Simulation summary

r2SCAN predicts that an O atom (bonded to 1 Ga and 2 Zn; 3.76 Å from the defect) at an O vacancy holding one H (charge +1; as H on metal; the missing O was bonded to 1 Ga and 3 Zn; nearest metals Zn at 1.9 Å, Ga at 2.0 Å, Zn at 2.0 Å, Zn at 2.4 Å and Zn at 3.1 Å) in non-crystalline Ga-Zn oxide of metal composition Ga:Zn = 1:5 (remark: not checked against measurements; a learned potential made the glass; without the cell's charged background, about 0.2 eV higher per unit of positive charge; with the core hole its sign may differ) has an initial-state O 1s core-level shift (CLS) from the mean O binding energy in the defect-free film of -0.11 eV and an initial-state chemical shift of the O 1s XPS binding energy from the same atom's defect-free value of 0.26 eV.

r2SCAN predicts that an O atom (bonded to 3 Ga; 3.19 Å from the defect) at interstitial H (charge +1; as a hydroxyl; nearest metals Ga at 2.3 Å, Ga at 2.5 Å, Ga at 2.6 Å, Ga at 2.7 Å and Ga at 2.9 Å) in amorphous In-Ga oxide (In:Ga = 1:5) (remark: not checked against measurements; a learned potential made the glass; without the cell's charged background, about 0.2 eV higher per unit of positive charge; with the core hole its sign may differ) has an initial-state O 1s core-level shift (CLS) from the mean O binding energy in the defect-free film of -0.12 eV and an initial-state chemical shift of the O 1s XPS binding energy from the same atom's defect-free value of 0.12 eV.